Calculated properties

- Al2NiSc [Cmcm]: RPBE (remark: not checked against measurements) Fermi surface area summed over both spins 18.7 Å⁻², mean Fermi velocity 4.84 ×10⁵ m/s, density of states at the Fermi level 0.455 states/(eV atom)
- pair of neutral Na and As atoms in vacuum, lowest-energy state found, with respect to the isolated atoms: scalar-relativistic PBE0 (remark: not checked against measurements) interaction energy (1.8 Å apart) 3.061 eV, interaction energy (2 Å apart) 0.996 eV, interaction energy (2.2 Å apart) -0.335 eV, interaction energy (2.4 Å apart) -0.979 eV
- Mg/Ti co-substituted wurtzite AlN with cation-site fractions of 16.7% Mg and 16.7% Ti, (0001) film, biaxial strain ε = 0%, one quasi-random cation arrangement in an Al32Mg8Ti8N48 cell: DFT-PBEsol (remark: not checked against measurements) lattice constant a 3.193 Å, lattice constant c 5.006 Å
- Ir(Me-amd)(CO)2 + SiH4 → IrH(Me-amd)(SiH3)(CO)2 (oxidative addition, gas phase), Me-amd: N,N'-dimethylacetamidinate: PBE0-D3(BJ)//ωB97X-D3(BJ) (remark: the same calculation in ωB97M-V missed its lab check on activation energies) activation enthalpy at 298 K (from separated reactants, singlet path) 35.6 kJ/mol
- SiH3(NiPr2)/β-Si3N4(0001) adsorption system with site densities of 6.0 per nm² for OH and 6.0 per nm² for NH, non-dissociative adsorption, θ = 0.67 nm⁻²: RPBE-D3//r2SCAN+rVV10 (remark: not checked against measurements; the surface is metastable, as it has a lower form) adsorption energy (negative if bound) -0.69 eV
- pair of neutral Sc and Ti atoms in vacuum, vs. Ecm, classical scattering on the repulsive part of V(r), lowest state found: scalar-relativistic PBE0 (remark: not checked against measurements) momentum-transfer cross section (at 100 eV) 3.20 Å², momentum-transfer cross section (at 300 eV) 1.88 Å², momentum-transfer cross section (at 1000 eV) 0.967 Å², momentum-transfer cross section (at 3000 eV) 0.451 Å²
- gas-phase dissociative ionization e⁻ + Nb(O)Me3 → NbMe3⁺ + O + 2 e⁻: ωB97M-V//ωB97X-D3(BJ) (remark: not checked against measurements) thermochemical threshold energy at 0 K 14.36 eV
- rock-salt TiC [#225], substitutional cobalt impurity at the titanium site (Co_Ti): DFT-r2SCAN (remark: not checked against measurements) relaxation volume -3.8 Å³, slope of the formation energy with tensile biaxial strain in the (001) plane 94 meV/%, slope of the formation energy with tensile strain under uniaxial stress along [100] 38 meV/%